Calculated properties

1. [ReO3(C6H5O2)(H2O)] in aqueous solution, distorted octahedral, singlet, ligand bound by 1 phenolic O and 1 phenolic OH, protonated at coordinated phenolic O; ligand, in any protonation state: catecholate: ωB97M-V/SMD//B3LYP-D4 with no outer waters Wiberg bond order from Re to the ligand's phenolic O 0.58, Wiberg bond order from Re to the ligand's phenolic OH 0.18, lowest Wiberg bond order from Re to oxo 1.48, highest Wiberg bond order from Re to oxo 1.57, Wiberg bond order from Re to water 0.19